DFT results

crystal & symmetry & case & functional & remark & E_surf [J/m2] \\
\hline
RhW & P4/mmm & (101) face, 6.7-Å-thick slab & r²SCAN & - & 2.79 \\
CuGe2PtSr & I-4m2 & (100) face, 8.6-Å-thick slab & GGA-PBEsol & - & 0.98 \\
Ti2Nb3N5 & C2/m & (010) surface, 8.6 Å film & r²SCAN & - & 1.30 \\
KRhTe2 & P-3m1 & (10-10) face, 10.6-Å-thick slab & HSE03+SOC & doubtful: it includes the strain energy of another functional's geometry & 0.40 \\
Al2As5B2In & Cm & (010) face, 5.6-Å-thick slab & GGA-PBEsol & - & 0.77 \\
Y3PtZn3Si2 & P-62m & (10-10) surface, 17.6 Å film & MS1 & doubtful: it includes the strain energy of another functional's geometry & 1.38 \\
Ti2Mo5 & R-3m & (0001) surface, 19.1 Å film & GGA-PBEsol & - & 3.48 \\
Cu3Si & P63/mmc & (0001) face, 10.2-Å-thick slab & SevenNet-0 (machine-learned potential) & - & 0.92 \\
IrMgRuSn & F-43m & (110) face, 4.4-Å-thick slab & PET-OMat-S (machine-learned potential) & - & 1.49 \\
Pd4RhZn5 & P4/mmm & (101) face, 5.9-Å-thick slab & r²SCAN & - & 1.81 \\
Al2C2Hf3V & P3m1 & (11-20) face, 7.9-Å-thick slab & PET-OMat-S (machine-learned potential) & - & 2.09 \\
RhPdNiAl & F-43m & (110) surface, 4.2 Å film & TM & doubtful: it includes the strain energy of another functional's geometry & 2.22 \\
Au3In2Sn & P21/m & (010) face, 7.7-Å-thick slab & GGA-PBEsol & - & 0.67 \\
Mo3V4 & R-3m & (0001) face, 12.4-Å-thick slab & HSE & doubtful: it includes the strain energy of another functional's geometry & 3.21 \\
In2Rh2Zn & P4/mbm & (100) face, 13.0-Å-thick slab & r2SCAN+SOC & doubtful: it includes the strain energy of another functional's geometry & 1.76 \\
GeIn2La3 & P-3m1 & (10-10) face, 9.3-Å-thick slab & GGA-PBEsol & - & 0.97 \\
La2OSe2 & Cmc21 & (110) face, 8.0-Å-thick slab & r²SCAN & - & 0.80 \\
Zr4TaN4 & I4/m & (001) surface, 4.6 Å film & HISS & doubtful: it includes the strain energy of another functional's geometry & 1.80 \\
CoNi3Pt2 & P3m1 & (11-20) face, 5.3-Å-thick slab & PET-OMat-S (machine-learned potential) & - & 2.17 \\
MoNb & P4/nmm & (100) face, 4.5-Å-thick slab & WC & doubtful: it includes the strain energy of another functional's geometry & 2.71 \\
AuPt & Cmmm & (100) face, 8.3-Å-thick slab & r2SCAN+SOC & - & 1.95 \\
La4Se5Sr & I4/mmm & (110) face, 12.1-Å-thick slab & r2SCAN+D3(BJ) & doubtful: it includes the strain energy of another functional's geometry & 0.72 \\
MoN2W2Zr & P4mm & (110) face, 6.4-Å-thick slab & HSE12+SOC & doubtful: it includes the strain energy of another functional's geometry & 2.18 \\
VIr5 & Cmmm & (010) surface, 11.4 Å film & GGA-PBEsol & - & 3.05 \\
Mg5Pd6Sn & P2/m & (001) surface, 6.6 Å film & r²SCAN & - & 1.24 \\
Ag2Cu5 & R-3m & (11-20) face, 5.3-Å-thick slab & GGA-PBEsol & - & 1.46 \\
AgPt & Pmmn & (010) face, 4.7-Å-thick slab & HSEsol+SOC & doubtful: it includes the strain energy of another functional's geometry & 1.41 \\
As2GaIn2Sb & P-3m1 & (10-10) face, 6.8-Å-thick slab & r²SCAN & - & 0.45 \\
Al2BaGe2 & I4/mmm & (100) face, 4.3-Å-thick slab & LDA & doubtful: it includes the strain energy of another functional's geometry & 0.99 \\
AgAu3Sn2 & Cmcm & (100) face, 12.0-Å-thick slab & vdW-DF3-opt2 & doubtful: it includes the strain energy of another functional's geometry & 0.60 \\
half-Heusler GePdZr & - & (110) face, 4.3-Å-thick slab & r²SCAN & doubtful & 1.77 \\
Mg2Zn2Al & P4/mbm & (100) surface, 16.5 Å film & PET-OMAD-S (machine-learned potential) & - & 0.98 \\